| Compound | Space group | Method | Remark | ΔE_mix vs. Pm-3m CsCl and Pm-3m CsBr [meV/atom] |
|---|---|---|---|---|
| Cs3BrCl2 | P-3m1, no. 164 | GGA-PBE | doubtful: it includes the strain energy of another functional's geometry | 4.934 |